| Crystal | Case | Theory | Remark | Result |
|---|---|---|---|---|
| bare W(110) surface | reaction Si2Cl6 → Si(SiCl3)Cl2* + Cl* at a full inhibitor layer of (dimethylamino)trimethylsilane (bound by SiMe3(NMe2) → SiC5H14N* + ½ H2; 2.0 per nm²), 1.48 nm² supercell, gas pressure 10 Pa | transition-state theory on optB88-vdW//r²SCAN+rVV10 | not checked against measurements; from a constrained structure, not a true saddle; other bonds change too; the inhibitors move aside, over an unknown barrier; the top may be a constrained point on the way into the layer; with estimated vibrations | log10 of the rate constant of the reverse reaction in s⁻¹ at 400 °C -14.1 |
| pristine TiN(100) | reaction [C6H5N]H* + MoCp2H2 → [C6H5N]MoH(C5H5)2* + H2 (MoCp2H2 = bis(cyclopentadienyl)dihydridomolybdenum) at a full inhibitor layer of aniline (bound by aniline → C6H6N* + ½ H2; 4.5 per nm²), less one molecule per cell,, 1.78 nm² supercell, gas pressure 10 Pa | transition-state theory on optB88-vdW//r²SCAN+rVV10 | not checked against measurements; a higher saddle may lie on the way; a spectator ligand has slipped on or left its metal; an unconfirmed saddle; other bonds change too; with estimated vibrations | log10 of the rate constant of the reverse reaction in s⁻¹ at 250 °C -4.5 |
| bare Cu(111) | reaction HfCp(NMe2)3 → C11H22HfN3* + H* (by C-H scission; HfCp(NMe2)3 = (cyclopentadienyl)tris(dimethylamido)hafnium) at a full inhibitor layer of benzotriazole (bound by benzotriazole → C6H4N3* + ½ H2; 4.7 per nm²), less one molecule per cell,, 1.48 nm² cell, gas at 10 Pa | transition-state theory on rev-vdW-DF2//r²SCAN+rVV10 | not checked against measurements; a product has no bond to the surface, and might desorb; the inhibitors move aside, over an unknown barrier; with estimated vibrations | log10 of the rate constant of the reverse reaction in s⁻¹ at 250 °C -3.9 |
| bare Ru(0001) | reaction [C4H10O3P]H* + Hf(NEtMe)4 → [C4H10O3P]Hf(NEtMe)3* + HNEtMe (Hf(NEtMe)4 = tetrakis(ethylmethylamido)hafnium) at a full inhibitor layer of butylphosphonic acid (bound by BuPO3H2 → PC4H10O3* + ½ H2; 5.7 per nm²), less one molecule per cell,, 1.57 nm² cell, gas at 10 Pa | transition-state theory on optB88-vdW//r²SCAN+rVV10 | not checked against measurements; a chelated product may be lower; a higher saddle may lie on the way; a product has no bond to the surface, and might desorb; from a constrained structure, not a true saddle; the reference layer relaxed to a lower form; with estimated vibrations | log10 of the rate constant of the reverse reaction in s⁻¹ at 250 °C -15.1 |